According to hybrid DFT (HSE06), gamma-SrRh2As2 (+3.6% uniaxial strain along [001]) has a N(E) within ~0.2 eV of EF of 0.354 states/eV per atom, a total energy per atom referenced to zero strain of 5.789 meV per atom and a uniaxial normal stress (compression negative) of 2.626 GPa.

According to r²SCAN-L, orthorhombic IrGa2 intermetallic [Immm, no. 71] has a N(E) within ~0.2 eV of EF of 0.249 states/eV per atom and an avg. Fermi velocity vF of 6.755 10⁵ m/s.